Compound; Theory; Remark; Activation energy Q for solute diffusion [eV]
Sb impurity in Rh at 770 °C and −1.5 GPa; PBEsol energies in the five-frequency model; positive pressure is hydrostatic tension; 3.76
Pb impurity in Cu at 300 °C and +1.5 GPa; PBEsol energies in the five-frequency model; positive pressure is hydrostatic tension; 1.57
Sb in the Cu matrix at 355 °C; PBEsol energies in the five-frequency model; -; 1.73
Au impurity in Cu at 410 °C and −0.9 GPa; PBEsol energies in the five-frequency model; positive pressure is hydrostatic tension; 2.03
Sb in Ag at 415 °C and −1.4 GPa; PBEsol energies in the five-frequency model; positive pressure is hydrostatic tension; 1.71
Tl impurity in Cu at 425 °C and +0.7 GPa; PBEsol energies in the five-frequency model; positive pressure is hydrostatic tension; 1.75
Sn in Cu at 370 °C and −1.5 GPa; PBEsol energies in the five-frequency model; positive pressure is hydrostatic tension; 1.87
Tl in Ag at 395 °C and −1.3 GPa; PBEsol energies in the five-frequency model; positive pressure is hydrostatic tension; 1.75